Calculated properties

Q: What does PBEsol give for diffusion of the pair of substitutional C and a vacancy on Si sites along the coincidence interface of tetragonal MoSi2(110) with Ta-terminated WC-type TaN(0001) (matched at 4:9 surface cells, rotated by 0.1°, TaN strained by 2.8% and 2.5%) (remark: the same calculation in r2SCAN missed its lab check; an idealized interface; may be too low, as the bulk's cell is small)?
A: The migration barrier in the easiest direction minus the bulk's, plus the segregation energy is -2.14 eV.